First-principles data

- trigonal Te6 Zr5 in P-3m1, trigonal, S_{Te} center (site 3 of 3), 1-in-18 replacement: r2SCAN meta-GGA ΔE_sub -0.91 eV
- Ga3P2As in P63mc, In substituting for Ga (next to 1 As and 3 P), 1 in 24: DFT (PBEsol) ΔE_sub 0.47 eV